Calculated properties

triclinic CuGaHg2SSe2Te (space group P1) by DFT-r2SCAN -> average distance between Se and its 4 nearest neighbours 2.571 Å
monoclinic Mg5SSe2Te2 (space group Cm) by DFT-r2SCAN -> average distance between Se and its 4 nearest neighbours 2.591 Å, average distance between S and its 4 nearest neighbours 2.495 Å
monoclinic Cu2Ga2Se3Te (space group C2) by DFT-r2SCAN -> average distance between Se and its 4 nearest neighbours 2.435 Å, average distance between Te and its 4 nearest neighbours 2.576 Å
orthorhombic Cs4Li2Na2SeTe3 (space group Fmm2) by DFT-r2SCAN -> average distance between Se and its 4 nearest neighbours 2.858 Å
triclinic Ag4S5Se3Si2Zn2 (space group P1) by DFT-r2SCAN -> average distance between Se and its 4 nearest neighbours 2.522 Å
triclinic AuCuGaInSeTe3 (space group P1) by DFT-PBEsol -> average distance between Se and its 4 nearest neighbours 2.529 Å
monoclinic AgInSeTe (space group Cc) by DFT-HSE06 -> average distance between Se and its 4 nearest neighbours 2.653 Å
monoclinic HgMgSe2Te2Zn2 (space group C2) by DFT-r2SCAN -> average distance between Se and its 4 nearest neighbours 2.559 Å, average distance between Te and its 4 nearest neighbours 2.722 Å
orthorhombic Cd2GaNaS2Se2 (space group Fmm2) by DFT-r2SCAN -> average distance between Se and its 4 nearest neighbours 2.631 Å
monoclinic Au3NbSSe2Te (space group Cm) by DFT-HSE06 -> average distance between Se and its 4 nearest neighbours 2.580 Å, average distance between S and its 4 nearest neighbours 2.461 Å
Cu2Al2S2TeSe (space group P1) by DFT-r2SCAN -> average distance between Se and its 4 nearest neighbours 2.443 Å
orthorhombic Be4SSe3 (space group Amm2) by DFT-HSE06 -> average distance between Se and its 4 nearest neighbours 2.221 Å
triclinic Cd2Mg4Se5Te (space group P1) by DFT-r2SCAN -> average distance between Se and its 4 nearest neighbours 2.612 Å
monoclinic H2HfSSe (space group C2/m) by r2SCAN+D3(BJ) -> average distance between Se and its 4 nearest neighbours 2.790 Å, average distance between S and its 4 nearest neighbours 2.664 Å
Cu2ZnSnS2TeSe (space group Cm) by DFT-r2SCAN -> average distance between Se and its 4 nearest neighbours 2.479 Å, average distance between Te and its 4 nearest neighbours 2.618 Å
triclinic Ag2In2Se5TeZn2 (space group P1) by DFT-r2SCAN -> average distance between Se and its 4 nearest neighbours 2.587 Å